{"formula": "potassium hexachloromolybdate(III)", "sg": "#14", "xc": "r2SCAN+U+rVV10", "electron mass parallel to the b-axis [m_e]": 4.1, "effective mass of electrons at an angle of 16° to [10−1] [m_e]": 16, "effective mass of electrons at an angle of 12° to [101] [m_e]": 28}
{"formula": "SrPdF6", "sg": "#166", "xc": "r2SCAN", "in-plane (ab) electron effective mass [m_e]": 3.7, "m_e* along c [m_e]": 1.4}
{"formula": "BiBr2F", "sg": "Immm", "xc": "r2SCAN+rVV10", "a-axis electron effective mass [m_e]": 0.23, "m_e* along c [m_e]": 1.4, "electron mass parallel to the b-axis [m_e]": 3.8}
{"formula": "Ag3PO4", "sg": "I-42m", "xc": "r2SCAN", "in-plane (ab) electron effective mass [m_e]": 0.39, "m_e* along c [m_e]": 0.44}
{"formula": "CeGdH2Cl4", "sg": "#187", "xc": "r2SCAN+rVV10", "in-plane (ab) electron effective mass [m_e]": 36}
{"formula": "Bi3IrS6", "sg": "#11", "xc": "r2SCAN+rVV10", "m_e* at 3° from the (100) plane normal [m_e]": 0.44, "electron mass parallel to the b-axis [m_e]": 0.68, "effective mass m_n* for electrons 3° away from the c axis [m_e]": 1.6}
{"formula": "Rb3AgGe4", "sg": "#59", "xc": "r2SCAN", "m_e* along c [m_e]": 0.43, "a-axis electron effective mass [m_e]": 0.69, "electron mass parallel to the b-axis [m_e]": 0.70}
{"formula": "Mg7NiSi4O16", "sg": "#2", "xc": "r2SCAN+U", "m_e* at 7° from the (010) plane normal [m_e]": 27, "electron effective mass at 7° from the a axis [m_e]": 33}